compound	symmetry	case	functional	remark	strain energy Es [meV per atom]	half-trace of the in-plane stress tensor (compression negative) [GPa]
LaP5	P21/m	+0.75% biaxial strain in the (001) plane	DFT (PBEsol)	doubtful: this method may have relaxed the cell to another structure than the given one	0.972	1.073